Computed values

elemental silicon, oxygen–carbon complex (Oᵢ–Cᵢ), charge +1, Cs symmetry, local vibrational mode: the highest of 4
functional: r²SCAN
KE(defect C)/KE(mode): 0.84
kinetic energy distribution (KED) fraction for one silicon atom 1.80 Å from the defect's carbon: 0.07
kinetic energy distribution (KED) fraction for one silicon atom 1.79 Å from the defect's carbon: 0.03
KE(defect O)/KE(mode): 0.03
kinetic energy distribution (KED) fraction for one silicon atom 1.77 Å from the defect's oxygen: 0.02
vibration angle of the defect's C atom from a ⟨111⟩ direction: 15 degrees

alpha-quartz silicon dioxide (P3₂21, No. 154), phosphorus–boron complex (P(Si)–B(Si)), charge +1, C1 symmetry, local vibrational mode: the 2nd highest of 2, in a phonon gap
functional: r²SCAN
modal KE fraction (O neighbour, 1.43 Å from defect B): 0.03

wurtzite GaN (P63mc), Si on Ga's site next to interstitial N, charge 0, Cs symmetry, local vibrational mode: the 8th highest of 11, in a phonon gap
functional: r²SCAN
KE(defect Si)/KE(mode): 0.04

beta-trisilicon tetranitride (P6₃/m, No. 176), oxygen–carbon complex (O(N)–C(Si)), charge -2, C1 symmetry, local vibrational mode: the highest of 2 found about its light atoms, an asymmetric Si-O-Si stretch
functional: r²SCAN
remark: may lie within the host's longitudinal optical band
KE(defect O)/KE(mode): 0.68
kinetic energy distribution (KED) fraction for one silicon atom 1.59 Å from the defect's oxygen: 0.10
kinetic energy distribution (KED) fraction for one silicon atom 1.64 Å from the defect's oxygen: 0.06
angle of the mode eigenvector to the crystallographic c axis at the defect's oxygen atom: 75 degrees

4H-carborundum, carbon–carbon complex (Cᵢ–C(Si)), 4H polytype, charge +2, Cs symmetry, local vibrational mode: the 4th highest of 5
functional: r²SCAN
remark: may lie within the host's longitudinal optical band
proportion of the vibrational mode's kinetic energy localised on the carbon neighbour with the greater share among the 2 at 1.46 Å from the defect's carbon: 0.17
E_kin(atom)/E_kin(mode) for C at 1.46 Å from the defect C (smaller ratio of 2 such atoms): 0.16
KE(C)/KE(mode) for one of the defect's two C atoms: 0.15
proportion of the vibrational mode's kinetic energy localised on the carbon neighbour with the greater share among the 2 at 1.47 Å from the defect's carbon: 0.14
E_kin(atom)/E_kin(mode) for C at 1.47 Å from the defect C (smaller ratio of 2 such atoms): 0.14
mode kinetic energy fraction on the second of the defect's two C atoms: 0.14

monoclinic hafnium dioxide, strontium–carbon complex (Sr(Hf)–C(O)), charge +2, at a 3-fold site of O, C1 symmetry, local vibrational mode: the 2nd highest of 3, mainly a stretch of O-C
functional: r²SCAN
KE(defect C)/KE(mode): 0.67
modal KE fraction (O neighbour, 1.35 Å from defect C): 0.26
modal KE fraction (O neighbour, 1.30 Å from defect C): 0.05